{"compound": "InGaZnO4", "space_group": "P2/m", "system": "N on O's site next to interstitial H, with its cations ordered, on the O site with 2 Ga + 2 Zn neighbours at a mean 2.03 Å, net spin 1 μB at charge +1 and 0 μB at charge 0, in a metastable form at charge +1", "method": "DD-r2SCAN", "remark": "one charge is never the lowest (negative U); the pair isn't bound at some charges; the carrier changes its orbital on the way; such barriers missed their lab check, and real ones can be far lower", "classical thermal barrier for electron capture from the 1D configuration-coordinate model, starting charge state +1 [eV]": 0.56, "Marcus electron-capture barrier, q = +1 [eV]": 0.54, "E_b (Marcus), hole capture, q = 0 [eV]": 0.02}
{"compound": "Ge", "system": "C–C defect pair (C(Ge)–C(Ge)), spin magnetic moments of 0 and 1 μB in charge states -2 and -3, respectively, metastable in charge state -2", "method": "DD-r2SCAN", "remark": "a lower electronic state was found; the pair isn't bound at some charges; such barriers missed their lab check, and real ones can be far lower", "classical thermal barrier for electron capture from the 1D configuration-coordinate model, starting charge state -2 [eV]": 0.00, "Marcus electron-capture barrier, q = -2 [eV]": 0.00}
{"compound": "C-type Y2O3", "system": "Bi substitutional on Y, Y site type: 6 × O at mean 2.28 Å, spin polarization 0 μB at q = +2 and 1 μB at q = +1", "method": "HISS", "remark": "one charge is never the lowest (negative U); the host also self-traps holes; such barriers missed their lab check, and real ones can be far lower", "ΔE_b for hole capture, q = +1 (classical, from potential energy curves along the configuration coordinate) [eV]": 0.26, "E_b (Marcus), hole capture, q = +1 [eV]": 0.20}
{"compound": "diamond cubic Si", "space_group": "Fd-3m", "system": "C on Si's site next to interstitial N, net spin 1 μB at charge 0 and 0 μB at charge -1", "method": "HISS", "remark": "such barriers missed their lab check, and real ones can be far lower", "classical thermal barrier for electron capture from the 1D configuration-coordinate model, starting charge state 0 [eV]": 0.01, "Marcus electron-capture barrier, q = 0 [eV]": 0.01, "E_b (Marcus), hole capture, q = -1 [eV]": 1.63}